First-principles data

| compound | functional | remark | result |
|---|---|---|---|
| cubic LaPt2(111) on delafossite PtCoO2(0001) | r2SCAN+rVV10 | - | interface separation energy 5.14 J/m²; shortest interatomic distance across the interface 2.63 angstrom; ΔΦ (LaPt2 relative to PtCoO2) -1.80 eV |
| Ia-3 Ho2O3(110) on F-43m GaP(110) | r2SCAN+rVV10 | - | interface separation energy 1.62 J/m²; shortest interatomic distance across the interface 1.90 angstrom; interfacial dipole energy -2.62 eV |
| 2D heterostructure bismuth triiodide/indium monoselenide | r2SCAN+rVV10 with HSE06 band edges | - | conduction-band offset (BiI3 minus InSe) -0.544 eV |
| fcc copper(111) on tetragonal InGaSb2(100) [zincblende (110)] | r2SCAN+rVV10 | this method failed a lab check: work of separation | interface separation energy 1.59 J/m² |
| 3C-Ag(111) on 4H silicon carbide (11-20), coincidence cell 2 | r2SCAN+rVV10 | this method failed a lab check: work of separation | interface separation energy 1.83 J/m² |
| aluminum arsenide/Al0.6875In0.3125As interface, (001) orientation, at the in-plane lattice constant of In0.4375Al0.5625P | HSE06 + SOC | - | conduction-band offset (Al0.6875In0.3125As minus AlAs) 0.0947 eV; valence-band offset (AlAs minus Al0.6875In0.3125As) -0.312 eV; calculated band gap of AlAs 1.97 eV; calculated band gap of Al0.6875In0.3125As 1.75 eV |
| orthorhombic platinum digermanide (110) on cubic beryllium sulfide (110) | r2SCAN+rVV10 | - | shortest interatomic distance across the interface 2.23 angstrom; interfacial dipole energy -0.380 eV |
| gallium phosphide/GaP0.9375As0.0625 interface, (001) orientation, at the in-plane lattice constant of GaP | HSE06 + SOC | - | conduction-band offset (GaP0.9375As0.0625 minus GaP) -0.00394 eV; valence-band offset (GaP minus GaP0.9375As0.0625) -0.0606 eV; calculated band gap of GaP 2.22 eV; calculated band gap of GaP0.9375As0.0625 2.15 eV |